Relaxed structures from a DFT study of an ordered monolayer of the thiol C6H6S (R-SH → RS* + ½ H2, R = phenyl) on bare ZrN(100)

They can include metastable forms, forms that only their symmetry keeps from distorting, and reference structures, such as a clean host or a free molecule. Many lattices were held, and may come from another functional. Learned potentials proposed many of the starting structures, and made any amorphous part.

A slab (12 C, 10 H, 16 N, 2 S and 16 Zr atoms), relaxed in rev-vdW-DF2 with the first 16 atoms held:
56
Lattice="5.386 -3.5906 0 3.5906 5.386 0 0 0 30" pbc="T T F"
N 2.693 -1.795 1
Zr 4.937 -1.347 1
N 0 0 1
Zr 2.244 0.449 1
N 4.488 0.898 1
Zr 6.732 1.346 1
N 1.795 2.693 1
Zr 4.04 3.142 1
Zr 2.693 -1.795 3.289
N 4.937 -1.347 3.289
Zr 0 0 3.289
N 2.244 0.449 3.289
Zr 4.488 0.898 3.289
N 6.732 1.346 3.289
Zr 1.795 2.693 3.289
N 4.04 3.142 3.289
Zr 4.926 -1.34 5.584
Zr 2.247 0.447 5.557
Zr 6.735 1.345 5.558
Zr 4.029 3.15 5.585
N 5.388 -3.578 5.655
N 7.17 -0.908 5.662
N 4.493 0.912 5.661
N 6.273 3.583 5.656
N 2.31 0.411 7.747
N 6.792 1.299 7.748
N 4.865 -1.293 7.828
N 3.962 3.187 7.827
Zr 2.684 -1.784 7.915
Zr 7.156 -0.93 7.913
Zr 4.507 0.932 7.913
Zr 8.962 1.798 7.913
S 1.231 0.988 10.111
S 5.836 2.073 10.113
H 4.436 -0.591 10.383
H 3.138 3.311 10.378
C 4.715 -0.962 11.372
C 3.586 3.196 11.368
C 5.665 -1.986 11.486
C 4.896 2.713 11.485
H 7.194 0.259 12.383
H 3.428 0.424 12.391
C 4.142 -0.394 12.507
C 2.837 3.505 12.501
C 5.973 -2.484 12.76
C 5.471 2.618 12.761
H 1.302 0.286 12.858
H 6.502 2.275 12.862
C 4.49 -0.861 13.777
C 3.398 3.362 13.773
C 5.387 -1.924 13.897
C 4.724 2.943 13.896
H 4.048 -0.402 14.666
H 2.803 3.593 14.66
H 5.65 -2.318 14.883
H 5.186 2.851 14.883

A slab (12 C, 10 H, 16 N, 2 S and 16 Zr atoms), relaxed in rev-vdW-DF2 with the first 16 atoms held:
56
Lattice="-1.7953 8.9766 0 -4.4883 -0.8977 0 0 0 30" pbc="T T F"
Zr -2.244 -0.449 1
N 0 0 1
N -2.693 1.795 1
Zr -0.449 2.244 1
Zr -3.142 4.04 1
N -0.898 4.488 1
N -3.591 6.284 1
Zr -1.347 6.732 1
N -2.244 -0.449 3.289
Zr 0 0 3.289
Zr -2.693 1.795 3.289
N -0.449 2.244 3.289
N -3.142 4.04 3.289
Zr -0.898 4.488 3.289
Zr -3.591 6.284 3.289
N -1.347 6.733 3.289
Zr -3.127 4.04 5.544
Zr -4.054 8.523 5.544
Zr -4.927 1.361 5.583
Zr -1.361 6.742 5.583
N -0.02 0.007 5.682
N -2.682 1.794 5.668
N -5.37 3.605 5.682
N -3.601 6.277 5.668
N -3.072 4.004 7.71
N -4.091 8.467 7.711
Zr -0.037 0.019 7.92
N -4.889 1.407 7.857
Zr -2.675 1.798 7.92
Zr -5.36 3.623 7.919
Zr -3.61 6.28 7.919
N -1.415 6.769 7.857
S -1.846 0.417 10.096
S -3.842 4.685 10.095
H -3.355 2.377 11.596
H -3.204 7.075 11.593
C -1.547 1.188 11.667
C -4.415 5.283 11.665
H -4.21 -0.812 12.05
H -1.186 4.46 12.051
C -2.5 2.068 12.203
C -3.873 6.462 12.201
C -0.469 0.77 12.461
C -5.249 4.482 12.461
C -2.382 2.514 13.519
C -4.153 6.828 13.516
C -0.36 1.217 13.778
C -5.519 4.853 13.778
H -3.143 3.187 13.921
H -3.708 7.743 13.918
C -1.314 2.086 14.312
C -4.972 6.023 14.311
H -4.002 -0.007 14.385
H -1.686 5.124 14.386
H -1.221 2.435 15.344
H -5.191 6.309 15.343

A slab (12 C, 10 H, 16 N, 2 S and 16 Zr atoms), relaxed in rev-vdW-DF2 with the first 16 atoms held:
56
Lattice="6.2836 3.5906 0 -5.386 3.5906 0 0 0 30" pbc="T T F"
N 0 0 1
N -2.693 1.795 1
Zr -0.449 2.244 1
N 1.795 2.693 1
Zr 4.04 3.142 1
Zr -3.142 4.039 1
N -0.898 4.488 1
Zr 1.347 4.937 1
Zr 0 0 3.289
Zr -2.693 1.795 3.289
N -0.449 2.244 3.289
Zr 1.795 2.693 3.289
N 4.04 3.142 3.289
N -3.142 4.039 3.289
Zr -0.898 4.488 3.289
N 1.346 4.937 3.289
Zr -3.128 4.028 5.549
Zr -0.454 2.249 5.579
Zr 4.031 3.15 5.57
Zr 1.36 4.927 5.57
N 0.9 7.179 5.638
N -2.689 1.793 5.7
N 1.796 2.689 5.668
N -0.892 4.491 5.663
N -3.181 4.056 7.716
Zr -0.012 0.01 7.784
N 4.091 3.116 7.79
N 1.304 4.964 7.796
N -0.417 2.215 7.862
Zr 1.833 2.701 7.922
Zr -0.899 4.454 7.904
Zr -2.712 1.815 8.101
S -2.309 3.711 10.127
H -0.297 6.428 10.078
S 2.394 4.128 10.169
C 4.812 3.035 11.121
H 0.215 2.465 11.24
C 3.556 3.582 11.408
C -1.693 3.355 11.759
H 1.279 5.856 11.876
C -0.454 2.769 12.05
C 0.309 6.28 12.142
H -3.508 4.176 12.577
C -2.538 3.733 12.815
C 3.201 3.771 12.753
H 2.226 4.199 12.994
C -0.069 2.591 13.38
C -0.055 6.465 13.475
H 0.903 2.145 13.604
C 4.079 3.413 13.775
C -2.147 3.552 14.139
H 0.636 6.188 14.276
C -0.905 2.986 14.427
H 3.781 3.569 14.815
H -2.816 3.863 14.948
H -0.588 2.844 15.464

A slab (12 C, 10 H, 20 N, 2 S and 20 Zr atoms), relaxed in rev-vdW-DF2 with the first 20 atoms held:
64
Lattice="-3.5906 6.2836 0 -6.2836 -3.5906 0 0 0 30" pbc="T T F"
Zr -6.732 -1.347 1
N -4.488 -0.898 1
Zr -2.244 -0.449 1
N 0 0 1
N -7.181 0.898 1
Zr -4.937 1.346 1
N -2.693 1.795 1
Zr -7.63 3.142 1
N -5.386 3.591 1
Zr -3.142 4.04 1
N -6.732 -1.347 3.289
Zr -4.488 -0.898 3.289
N -2.244 -0.449 3.289
Zr 0 0 3.289
Zr -7.181 0.898 3.289
N -4.937 1.346 3.289
Zr -2.693 1.795 3.289
N -7.63 3.142 3.289
Zr -5.386 3.591 3.289
N -3.142 4.04 3.289
Zr -6.724 -1.345 5.584
N -4.483 -0.894 5.636
Zr -2.241 -0.477 5.571
N -7.18 0.896 5.627
Zr -4.945 1.367 5.569
N -2.691 1.79 5.63
Zr -7.627 3.134 5.588
Zr -3.147 4.048 5.571
N -3.591 6.282 5.649
N -5.387 3.588 5.708
Zr -4.503 -0.889 7.822
N -2.291 -0.434 7.797
N -4.879 1.337 7.792
Zr -2.676 1.81 7.786
N -3.098 4 7.806
N -6.74 -1.356 7.897
Zr -7.181 0.918 7.885
N -7.665 3.178 7.859
Zr -3.607 6.252 7.893
Zr -5.395 3.579 8.074
H -5.837 -0.86 9.926
S -6.549 1.978 10.224
H -3.352 2.545 10.179
S -4.658 5.18 10.178
C -5.258 -0.439 10.762
C -2.941 3.136 11.011
C -5.504 0.896 11.15
H -4.328 -2.33 11.249
C -3.471 4.414 11.249
C -4.495 -1.296 11.561
H -1.639 1.553 11.674
C -2.019 2.558 11.884
C -4.981 1.334 12.377
C -3.069 5.093 12.413
H -9.757 2.497 12.618
H -5.177 2.358 12.705
C -3.96 -0.835 12.765
C -7.903 -0.344 13.028
C -4.221 0.476 13.173
C -8.439 0.921 13.291
H -3.35 -1.499 13.383
H -7.169 -0.785 13.706
H -3.816 0.847 14.119
H -8.132 1.469 14.186

A slab (12 C, 10 H, 20 N, 2 S and 20 Zr atoms), relaxed in rev-vdW-DF2 with the first 20 atoms held:
64
Lattice="0 11.6696 0 -4.4883 -0.8977 0 0 0 30" pbc="T T F"
Zr -2.244 -0.449 1
N 0 0 1
N -2.693 1.795 1
Zr -0.449 2.244 1
Zr -3.142 4.04 1
N -0.898 4.488 1
N -3.591 6.284 1
Zr -1.346 6.732 1
Zr -4.04 8.528 1
N -1.795 8.977 1
N -2.244 -0.449 3.289
Zr 0 0 3.289
Zr -2.693 1.795 3.289
N -0.449 2.244 3.289
N -3.142 4.04 3.289
Zr -0.898 4.488 3.289
Zr -3.591 6.284 3.289
N -1.346 6.732 3.289
N -4.04 8.528 3.289
Zr -1.795 8.977 3.289
N -2.68 1.795 5.635
Zr -0.435 2.242 5.553
Zr -3.138 4.041 5.608
N -0.894 4.49 5.64
Zr -1.36 6.736 5.555
Zr -4.035 8.533 5.584
Zr -2.247 11.214 5.583
N -0.003 0 5.662
N -3.604 6.285 5.654
N -1.792 8.978 5.66
N -0.383 2.3 7.758
Zr -0.889 4.475 7.834
N -1.401 6.683 7.752
N -4.004 8.584 7.83
N -2.28 11.162 7.822
Zr -0.013 0.014 7.905
Zr -2.676 1.787 7.88
N -3.141 4.037 7.933
Zr -3.616 6.287 7.896
Zr -1.79 8.963 7.91
S -1.464 0.856 10.113
S -0.736 7.711 10.105
H -1.947 3.756 10.244
C -1.081 3.508 10.879
C -0.69 2.161 11.019
C -0.114 8.545 11.538
H -0.812 5.542 11.55
H -1.668 10.048 11.581
C -0.496 4.504 11.672
H -2.967 6.254 11.793
C -4.19 0.945 11.967
H -3.879 -0.095 12.081
C -0.793 9.639 12.092
C -3.494 7.111 12.219
C -4.006 3.275 12.612
C -3.617 1.941 12.757
H -3.55 4.056 13.224
C -0.367 10.189 13.302
C -3.072 7.667 13.426
H -2.842 1.673 13.48
H -0.911 11.039 13.724
H -2.196 7.254 13.933
C -3.752 8.76 13.973
H -3.415 9.198 14.915

A slab (12 C, 10 H, 20 N, 2 S and 20 Zr atoms), relaxed in rev-vdW-DF2 with the first 20 atoms held:
64
Lattice="0 11.6696 0 -4.4883 -0.8977 0 0 0 30" pbc="T T F"
Zr -2.244 -0.449 1
N 0 0 1
N -2.693 1.795 1
Zr -0.449 2.244 1
Zr -3.142 4.04 1
N -0.898 4.488 1
N -3.591 6.284 1
Zr -1.346 6.732 1
Zr -4.04 8.528 1
N -1.795 8.977 1
N -2.244 -0.449 3.289
Zr 0 0 3.289
Zr -2.693 1.795 3.289
N -0.449 2.244 3.289
N -3.142 4.04 3.289
Zr -0.898 4.488 3.289
Zr -3.591 6.284 3.289
N -1.346 6.732 3.289
N -4.04 8.528 3.289
Zr -1.795 8.977 3.289
Zr -4.049 8.529 5.54
Zr -2.225 -0.436 5.59
Zr -0.429 2.245 5.583
Zr -3.15 4.029 5.563
N -3.599 6.279 5.635
Zr -1.359 6.729 5.603
N -1.806 8.976 5.617
N -2.673 1.798 5.662
N -0.909 4.484 5.66
N -4.472 10.774 5.673
N -4.095 8.495 7.739
N -2.196 -0.393 7.845
N -0.357 2.206 7.816
N -3.214 4.075 7.776
Zr -3.616 6.294 7.837
Zr -2.663 1.82 7.918
Zr -0.919 4.477 7.902
N -1.368 6.727 7.931
Zr -1.81 8.985 7.859
Zr -4.437 10.753 7.903
H -0.052 8.322 9.867
S -2.097 3.297 10.125
S -2.715 9.752 10.222
C -3.846 7.216 10.691
H -1.754 0.482 10.786
H -0.141 6.137 11.023
C -3.001 8.255 11.135
C -1.065 2.474 11.305
C -1.1 1.078 11.43
C -3.947 6.013 11.389
H -0.26 4.307 12.117
C -0.277 3.219 12.199
C -2.321 8.071 12.349
C -0.356 0.438 12.423
H -0.397 11.018 12.498
C -3.213 5.819 12.562
H -1.678 8.87 12.726
C -2.429 6.865 13.049
H -3.262 4.869 13.098
C -4.016 1.677 13.181
C -4.052 0.283 13.298
H -3.385 2.264 13.854
H -1.869 6.739 13.98
H -3.453 -0.22 14.062

A slab (12 C, 10 H, 20 N, 2 S and 20 Zr atoms), relaxed in rev-vdW-DF2 with the first 20 atoms held:
64
Lattice="0 11.6696 0 -4.4883 -0.8977 0 0 0 30" pbc="T T F"
Zr -2.244 -0.449 1
N 0 0 1
N -2.693 1.795 1
Zr -0.449 2.244 1
Zr -3.142 4.04 1
N -0.898 4.488 1
N -3.591 6.284 1
Zr -1.346 6.732 1
Zr -4.04 8.528 1
N -1.795 8.977 1
N -2.244 -0.449 3.289
Zr 0 0 3.289
Zr -2.693 1.795 3.289
N -0.449 2.244 3.289
N -3.142 4.04 3.289
Zr -0.898 4.488 3.289
Zr -3.591 6.284 3.289
N -1.346 6.732 3.289
N -4.04 8.528 3.289
Zr -1.795 8.977 3.289
Zr -4.031 8.532 5.547
Zr -2.27 -0.447 5.586
Zr -0.472 2.235 5.587
Zr -3.128 4.034 5.556
N -3.576 6.284 5.638
Zr -1.33 6.732 5.602
N -1.785 8.979 5.628
N -2.715 1.791 5.668
N -0.884 4.486 5.656
N -0.023 11.663 5.662
N -2.332 -0.418 7.832
N -0.523 2.181 7.829
N -3.082 4.089 7.757
Zr -3.561 6.307 7.836
N -3.962 8.5 7.752
Zr -2.742 1.802 7.92
Zr -0.876 4.487 7.901
N -1.321 6.737 7.924
Zr -1.789 8.984 7.873
Zr -0.045 11.629 7.895
S -3.822 3.103 10.134
H -0.211 7.383 10.141
S -1.052 10.23 10.129
H -0.427 1.266 10.551
C -4.015 7.074 10.776
C -4.286 8.442 11
H -2.84 5.348 11.338
C -0.634 1.88 11.431
C -0.187 3.205 11.476
C -3.023 6.413 11.515
C -3.562 9.113 11.999
H -3.765 10.171 12.185
H -1.718 0.305 12.416
C -1.357 1.335 12.494
C -2.31 7.1 12.499
C -0.445 3.966 12.628
H -0.066 4.99 12.682
C -2.594 8.445 12.746
H -1.541 6.587 13.078
H -2.037 8.989 13.514
C -1.63 2.104 13.627
C -1.161 3.419 13.692
H -2.213 1.683 14.449
H -1.359 4.028 14.578

A slab (6 C, 5 H, 12 N, 1 S and 12 Zr atoms), relaxed in rev-vdW-DF2 with the first 12 atoms held:
36
Lattice="-3.5906 6.2836 0 -4.4883 -0.8977 0 0 0 30" pbc="T T F"
Zr -2.244 -0.449 1
N 0 0 1
Zr -4.937 1.347 1
N -2.693 1.795 1
N -5.386 3.591 1
Zr -3.142 4.04 1
N -2.244 -0.449 3.289
Zr 0 0 3.289
N -4.937 1.347 3.289
Zr -2.693 1.795 3.289
Zr -5.386 3.591 3.289
N -3.142 4.04 3.289
Zr -4.936 1.349 5.594
N -2.692 1.796 5.639
N -5.395 3.588 5.634
Zr -3.149 4.039 5.553
Zr -5.824 5.836 5.578
N -8.069 5.387 5.654
N -2.204 -0.399 7.84
N -3.196 3.989 7.758
N -4.923 1.346 7.898
Zr -2.695 1.806 7.851
Zr -5.401 3.622 7.877
Zr -8.051 5.363 7.889
H -5.806 1.66 10.036
S -6.656 4.428 10.179
C -2.237 2.604 10.634
C -2.811 3.863 10.921
H -2.217 0.481 11.049
C -2.697 1.44 11.261
C -3.842 3.919 11.874
H -4.288 4.884 12.125
C -3.74 1.509 12.186
C -4.295 2.755 12.499
H -4.112 0.6 12.663
H -5.108 2.821 13.226

A slab (6 C, 5 H, 12 N, 1 S and 12 Zr atoms), relaxed in rev-vdW-DF2 with the first 12 atoms held:
36
Lattice="-3.5906 6.2836 0 -4.4883 -0.8977 0 0 0 30" pbc="T T F"
Zr -2.244 -0.449 1
N 0 0 1
Zr -4.937 1.347 1
N -2.693 1.795 1
N -5.386 3.591 1
Zr -3.142 4.04 1
N -2.244 -0.449 3.289
Zr 0 0 3.289
N -4.937 1.347 3.289
Zr -2.693 1.795 3.289
Zr -5.386 3.591 3.289
N -3.142 4.04 3.289
N -4.484 -0.896 5.644
Zr -4.936 1.361 5.595
N -2.687 1.792 5.631
N -5.392 3.589 5.627
Zr -3.144 4.031 5.553
Zr -5.827 5.827 5.576
N -3.175 4.027 7.775
Zr -8.065 5.378 7.827
N -2.229 -0.427 7.858
N -4.92 1.346 7.913
Zr -2.677 1.798 7.852
Zr -5.397 3.606 7.916
H -3.382 2.794 9.945
S -5.944 4.067 10.421
C -2.587 2.416 10.608
H -3.392 0.41 10.741
C -2.654 1.12 11.125
C -6.155 2.459 11.125
C -1.823 0.738 12.183
C -5.391 2.087 12.24
H -1.862 -0.285 12.56
H -4.698 2.812 12.674
C -0.984 1.69 12.761
H -4.842 0.521 13.612
